{"compound": "4H-silicon carbide", "system": "vanadium dopant on a silicon site complexed with a gallium dopant on a silicon site, on the hexagonal site of Si and the quasi-cubic site of Si, net spin 1 μB at charge -1 and 2 μB at charge -2", "method": "DFT-HSE06", "remark": "the pair isn't bound at some charges; such barriers missed their lab check, and real ones can be far lower", "classical capture barrier from the configuration-coordinate curves (electron capture at charge -1) [eV]": 0.02, "Marcus capture barrier (electron capture at charge -1) [eV]": 0.02}
{"compound": "FeSi-type ruthenium monosilicide", "system": "potassium in an interstitial position (K_i)", "method": "DFT-HSE06", "remark": "the carriers may be the host's own; a lower state may be missing; the guest may have taken a host atom's site; a further charge may be stable; this method missed its lab check", "highest stable charge [e]": 1, "lowest stable charge [e]": 0.00}
{"compound": "H3PO4-assisted hydrolysis of the Si–O bond in the silicon oxynitride cluster model Si(NH2)(OH)2-OSiH3 in aqueous solution", "system": "3 further explicit waters, etchant at 1 mol/L, associative path", "method": "ωB97M-V/C-PCM//B3LYP-D4", "remark": "this method missed its lab check; the change with temperature is unreliable; probably overstates the barrier, as another protonated group would leave first; rough, as its top isn't a saddle", "log10 of the Eyring rate per bond in s⁻¹ (80 °C, 1 mol/L of etchant)": 2.9, "log10 of the Eyring rate per bond in s⁻¹ (160 °C, 1 mol/L of etchant)": 4.3}
{"compound": "alpha-quartz SiO2", "space_group": "P3221", "system": "C on O's site next to F on O's site, net spin 1 μB at charge 0 and 0 μB at charge -1", "method": "DFT-r2SCAN", "remark": "such barriers missed their lab check, and real ones can be far lower", "classical capture barrier from the configuration-coordinate curves (electron capture at charge 0) [eV]": 0.70, "Marcus capture barrier (electron capture at charge 0) [eV]": 0.72, "classical capture barrier from the configuration-coordinate curves (hole capture at charge -1) [eV]": 1.57, "Marcus capture barrier (hole capture at charge -1) [eV]": 1.33}
{"compound": "iridium monosilicide (IrSi)", "space_group": "Pnma", "system": "phosphorus in an interstitial position (P_i), another low site, P takes a site of Si and pushes that atom out, P next to 6 Ir and 2 Si, host Si displaced off the lattice sites, 0.14 Å from the nearest ideal Si site", "method": "PBEsol on rescaled r2SCAN geometries", "remark": "not checked against measurements; the lowest interstitial has a host atom off its site, which may take a high barrier to reach", "relative energy (above r2SCAN's most stable site, which has P next to 6 Ir and 2 Si, host Si displaced off the lattice sites; without zero-point energy) [eV]": 0.11}
{"compound": "HCl-modified monoclinic HfO2(-111) (10.7 HCl/nm², starting from the bare surface)", "system": "recoil ejection of HCl from the surface, kick along the outward normal to the group HCl as a whole, which has no covalent bonds to the surface and whose Cl lies 2.95 Å below the highest atom, 1.31 nm² cell at 0 K", "method": "RPBE on r2SCAN geometries", "remark": "not checked against measurements", "frozen-atom removal energy (to take neutral HCl far away with every atom frozen) [eV]": 0.09}
{"compound": "(100) surface of HfF4", "system": "reaction Hf(CH3CN)2* + 4 F* → Hf vacancy + HfF4(CH3CN)2(g) at a top Hf atom (originally bonded to 6 F), 1.52 nm² cell", "method": "RPBE//r2SCAN+rVV10", "remark": "not checked against measurements; a state may be metastable", "desorption energy of the etch product [eV]": 0.84}
{"compound": "amorphous In-Ga-Zn-O (In:Ga:Zn = 3:2:1)", "system": "Zn atom (bonded to 4 O; 3.15 Å from the defect) at an O vacancy holding one H (charge -1; as H on metal; the missing O was bonded to 1 In, 2 Ga and 1 Zn; nearest metals Ga at 1.8 Å, Ga at 2.2 Å, In at 2.5 Å, Ga at 3.0 Å and Zn at 3.2 Å)", "method": "HSE06 on r2SCAN geometries", "remark": "such values missed their lab check; a learned potential made the glass; it may ionize in a larger cell; metals trap two of the electrons, and in HSE06 such forms are almost never as stable as charge +1; includes a lasting rearrangement of the glass", "quadrupole coupling C_Q of ⁶⁷Zn [MHz]": 36.2}
{"compound": "amorphous In-Zn-O with In:Zn = 2:1", "system": "O atom (bonded to 2 In and 1 Zn at 1.94 to 2.09 Å), defect-free, quenched sample 5", "method": "HSE06 on r2SCAN geometries", "remark": "such values missed their lab check; a learned potential made the glass; the sign means little, as η is near 1", "quadrupole coupling C_Q of ¹⁷O [MHz]": -4.47}
{"compound": "bare Ge(100) slab with p(2×2) dimer buckling", "system": "C atom (bonded to 3 F and C) of intact adsorbed CF3COOH, coverage 0.78 per nm²", "method": "HSE06 ΔSCF on r2SCAN+rVV10 geometries", "remark": "less sure, as electrons probably drifted into a level that the hole pulls down", "core-level C 1s binding energy (from the vacuum level of the adsorbate-free surface, calibrated to one measured line) [eV]": 296.40}
{"compound": "(100) surface of HfF4", "system": "ligand transfer F* + In(CH3)3 → CH3* + InF(CH3)2, which hands CH3 to a top Hf atom (originally bonded to 6 F), 1.52 nm² cell", "method": "HSE06-D3(BJ)//r2SCAN+rVV10", "remark": "not checked against measurements", "energy of the most strongly bound state found (relative to the separated reactants) [eV]": -1.56, "reaction energy (from the most strongly bound state found to the separated products) [eV]": 2.53}
{"compound": "monoclinic arsenic selenide", "system": "silver in an interstitial position (Ag_i)", "method": "r2SCAN+rVV10", "distance from the Ag atom to its nearest neighbour, Se (charge +1) [Å]": 2.70, "distance from the Ag atom to its nearest neighbour, As (charge -1) [Å]": 2.49}
{"compound": "the gas-phase dissociation TeH(NiPr2)⁺ → Te(NiPr2)⁺ + H", "method": "ωB97M-V//ωB97X-D3(BJ)", "remark": "not checked against measurements; a ground state's spin is unsure; spin-contaminated; the ion is at best metastable", "dissociation energy at 0 K [eV]": 2.47}
{"compound": "Si2N2O", "space_group": "Cmc21", "system": "Co on Si's site, net spin 4 μB at charge -1 and 3 μB at charge -2", "method": "DFT-r2SCAN", "remark": "such barriers missed their lab check, and real ones can be far lower", "classical capture barrier from the configuration-coordinate curves (electron capture at charge -1) [eV]": 1.23, "Marcus capture barrier (electron capture at charge -1) [eV]": 1.13, "classical capture barrier from the configuration-coordinate curves (hole capture at charge -2) [eV]": 2.40, "Marcus capture barrier (hole capture at charge -2) [eV]": 2.28}
{"compound": "hydrogen-passivated Si(100)-2×1 surface with one hydrogen atom on each dimer atom", "system": "etch step (*Si)2(*SiH)SiF + HF(g) + H2O(g) → (*Si)(*SiH)SiF2 + *SiH + H2O(g) (HF breaking the Si-Si back bond, with H2O as the proton's relay; doped with As; As in place of a subsurface Si, two bonds from the site), 1.18 nm² cell", "method": "transition-state theory on HSE06-D3(BJ)//r2SCAN+rVV10", "remark": "r2SCAN+rVV10 missed its lab check on barriers; a lower path may exist; a state is metallic, and so sensitive to the k-mesh; for very heavy doping, and the dopant's effect is uncertain by about 0.1 eV; its electronic state is in doubt", "log10 of the rate constant of crossing the barrier in s⁻¹ (from the adsorbed state, 25 °C)": -11.8, "log10 of the rate constant of crossing the barrier in s⁻¹ (from the adsorbed state, 250 °C)": -1.5, "log10 of the rate constant of crossing the barrier in s⁻¹ (from the adsorbed state, 600 °C)": 4.0}
{"compound": "amorphous In-Ga-Zn-O (In:Ga:Zn = 4:1:1)", "system": "O atom (of a hydroxyl; neighbours Zn at 1.98 Å (which has 4 O), In at 2.17 Å (6 O); H at 0.968 Å; 0.97 Å from the defect) at interstitial H (charge -1; as a hydroxyl; nearest metals Zn at 2.4 Å, In at 2.7 Å, In at 3.1 Å, Ga at 3.1 Å and Ga at 3.2 Å)", "method": "HSE06 ΔSCF on r2SCAN geometries", "remark": "a learned potential made the glass; it may ionize in a larger cell; metals trap two of the electrons, and in HSE06 such forms are almost never as stable as charge +1; includes a lasting rearrangement of the glass; without the cell's charged background, about 0.2 eV higher per unit of positive charge", "core-level O 1s binding-energy shift (relative to its element's mean in the defect-free film) [eV]": 0.91}